Calculated properties

ordered Ir3Sn0.5Ge0.5 [I-42m]; r²SCAN (remark: doubtful: the cell and its end members may not have kept one structure); enthalpy of mixing ΔH_mix from the I4/mcm end members Ir3Ge and Ir3Sn: 31.02 meV per atom